First-principles data

| Crystal | Symmetry | System | Theory | Remark | Result |
|---|---|---|---|---|---|
| gaseous PbI2 | - | name: lead diiodide | B2GP-PLYP-D3(BJ)//ωB97X-D3(BJ) | not checked against measurements | vertical IP 8.84 eV; adiabatic ionization potential with rearrangement of the cation 8.53 eV; EA_ad 1.91 eV |
| the reaction NH3* + F* → NH2* + HF* on Rh(111) | - | - | harmonic transition-state theory on RPBE//rev-vdW-DF2 | - | log₁₀(k_−1/s⁻¹), reverse step, per site with θ = 1 for each reacting adsorbate, T = 300 °C 7.3 |
| otherwise Cl-covered Si(001)-2×1 | - | reaction Cl* + H* → HCl(g) (recombinative desorption) at the two atoms of one dimer (Ge-Cl and Ge-H), 2.36 nm² cell | rev-vdW-DF2//r²SCAN+rVV10 | not checked against measurements | energy change of reaction, final state = separated products 1.75 eV; energy of reaction to the adsorbed products (desorption not included) 1.33 eV; energy of desorption of the gaseous product 0.42 eV |
| orthorhombic Hf0.5Zr0.5O2 slab between the (111) surfaces of two TiN electrodes, with a further 5.6 O atoms per square nanometre | - | added F atom (bonded to 1 Zr at 2.24 Å and 3 Ti at 2.26 to 2.42 Å; 1.3 Å outside the electrode's outer plane that the polarization points away from) at F on O's site (1.3 Å outside the electrode's outer plane that the polarization points away from) in a stack | r2SCAN | one small model of the interface; the oxide has a head-to-head domain wall | Bader atomic charge Q_B(F) in the electronic ground state -0.86 e |
| gas-phase dissociation GeMeCl2⁻ → GeMeCl⁻ + Cl | - | - | ωB97M-V//ωB97X-D3(BJ) | not checked against measurements | dissociation energy at 0 K 4.52 eV |
| clean (0001) surface of ruthenium | - | band of the symmetric C-H stretch of CH3 bonded to N (4 modes per cell) at the reacting site after the step Hf(NMe2)4 → Hf(NMe2)3* + NMe2*, slab model with a cell area of 1.0 nm² | PBEsol | not checked against measurements; the product may have lower forms | out-of-plane IR intensity per cell 70 km/mol |
| non-crystalline Ga-Zn oxide of metal composition Ga:Zn = 1:5 | - | Zn atom (neighbours O at 1.94, 1.94 and 2.02 Å; nearest metal Zn at 2.72 Å; 1.81 Å from the defect) with the most spin in its sphere at an O vacancy (charge +1; the missing O was bonded to 4 Zn; nearest metals Zn at 1.8 Å, Zn at 2.0 Å, Zn at 2.2 Å, Zn at 2.7 Å and Zn at 3.6 Å) | HSE06 on r²SCAN geometries | a learned potential made the glass; this form is never the stable one in HSE06 | s-projected atomic spin population (PAW sphere) 0.052 electrons; atomic p spin population (PAW sphere) 0.056 electrons; local d spin magnetization in the PAW sphere 0.004 electrons |
| nickel silicide (NiSi) | Pnma, orthorhombic | Ni–vacancy pair on the Si sublattice | r2SCAN | this method missed its lab check on diffusion in compounds; its lowest form is Ni vacancy plus 2 × Ni on Si's site; a lower path may exist; uses lower magnetic states in which it wasn't relaxed | migration energy along c, referenced to the lowest-energy metastable state on the migration path 1.43 eV; energy of the saddle point for c-axis diffusion above the unreconstructed defect configuration 1.50 eV |
| the gas-phase oxidative addition PtCl2(CO) + SiH4 → PtH(SiH3)Cl2(CO) | - | - | ωB97M-V//ωB97X-D3(BJ) | this method missed its lab check on transition metals' reaction enthalpies; a species has a lower, rearranged form; the bond is only partly broken in the product | enthalpy change from reactants to products at 298 K -124.5 kJ mol⁻¹; reaction free energy ΔG at 100 °C and 1 bar -71.9 kJ mol⁻¹; reaction free energy ΔG at 200 °C and 1 bar -57.7 kJ mol⁻¹; reaction free energy ΔG at 300 °C and 1 bar -43.6 kJ mol⁻¹; reaction free energy ΔG at 400 °C and 1 bar -29.8 kJ mol⁻¹ |
| the gas-phase reaction ZnCl2(AsH3) → ZnCl2 + AsH3 | - | - | ωB97M(2)//PBE0-D3(BJ) | not checked against measurements | ΔH_diss(298 K) of the bond 29.5 kJ mol⁻¹ |
| amorphous In-Ga-Zn oxide (In:Ga:Zn = 1:3:2) | - | Ga atom (bonded to 5 O at 1.83 to 2.00 Å), defect-free, quenched sample 3 | LAK on r²SCAN geometries | such values missed their lab check; a learned potential made the glass | gallium-71 quadrupolar coupling C_Q -11.5 MHz |
| bare copper(111) | - | reaction HfCp(NMe2)3 → Hf(C5H5)(NMe2)2* + NMe2* (HfCp(NMe2)3 = (cyclopentadienyl)tris(dimethylamido)hafnium) at a full inhibitor layer of hexafluoroacetylacetone (enol) (bound by Hhfac → C5HO2F6* + ½ H2; 2.7 per nm²), 1.48 nm² periodic slab model | r²SCAN+rVV10 | not checked against measurements; from a constrained structure, not a true saddle; the inhibitors move aside, over an unknown barrier | E_TS − E(separated reactants) 1.99 eV; reaction barrier from the adsorbed state 2.67 eV; increase in TS energy caused by the inhibitor, relative to the uninhibited surface, each at its best site 2.76 eV |
| isolated slab with 6 metal-atom layers built from bulk antipolar Pbca ZrO2 in the (100) orientation | - | indices based on a 10.1 × 5.3 × 5.1 Å unit cell, F substituted for 1 O per 27 Å² on each face, 2 F per O removed | PBEsol on r²SCAN+rVV10 geometries | not checked against measurements | surface energy σ (mean of both faces, relative to the crystal and free HF and H2O at 0 K) 0.34 J/m²; E_rel w.r.t. bulk monoclinic P21/c, HF(g) and H2O(g) at 0 K 135.8 meV per cation; energy of the parent bulk crystal relative to the bulk monoclinic (P21/c) phase 41.0 meV per cation; surface reaction energy for HF on the bare film, per O swapped for 2 F with H2O eliminated (negative if downhill) -2.314 eV; abs(E_vac(top face) − E_vac(bottom face)) 0.00 eV |
| amorphous SiCN:H dielectric whose H atomic fraction is 21% (represented by Si46N32C26H28) | - | reaction Si-N + NH3 → Si-NH2 + H-N of one molecule with one Si-N bond, single site selected for low E_TS, d(Si–N) = 1.84 Å, attacked Si bonded to 1 N + 3 C, leaving N to 3 Si, ∠Si–N–Si = 84° and 132° from this bond | rev-vdW-DF2 on r²SCAN+rVV10 geometries | the same calculation in r2SCAN+rVV10 missed its lab check on reaction energies; the glass is a bond-switching model; this glass's gap and easiest reactions may be those of defects | net reaction energy E_rxn (reference: molecule in vacuum and empty glass matrix, negative values favorable) -0.74 eV |
| product complex (PC) for the abstraction PtF6(g) + SiH3(g) → PtF5(g) + SiH3F(g) | - | spin doublet | ωB97X-D3(BJ) | - | entropy change from the isolated reactants at 298 K and 1 bar -129.3 J/(mol K); Hirshfeld partial charge summed over the first reactant's atoms -0.31 e; N_α − N_β on the first reactant fragment 1.00 |
| beta-Si3N4 | - | Sb incorporated on the Si sublattice (Sb(Si)), total magnetic moment 1 μB for q = -2 and 0 μB for q = -3 | r2SCAN | it has rearranged away from the named sites; one vibration describes it poorly; such values missed their lab check | Huang–Rhys factor in charge state -2, starting from the geometry of charge state -3 35; ħΩ (charge -2, -2/-3 configuration coordinate) 40 meV; Huang–Rhys factor in charge state -3, starting from the geometry of charge state -2 22; ħΩ (charge -3, -2/-3 configuration coordinate) 42 meV; 0 K emission peak width (FWHM) for capture of a VBM hole by the -3 charge state 0.47 eV |